LAK on r2SCAN geometries predicts that an O atom (bonded to 1 In, 1 Ga and 1 Zn; 3.37 Å from the defect) at interstitial H (charge -1; as H on metal; nearest metals In at 1.8 Å, Ga at 2.7 Å, Zn at 2.8 Å, Ga at 3.1 Å and In at 3.3 Å) in amorphous InGaZnO4 of low density (4.75 g/cm³) (remark: such values missed their lab check; a learned potential made the glass; usually not the lowest form at this charge) has a ¹⁷O QCC (C_Q) of 4.47 MHz.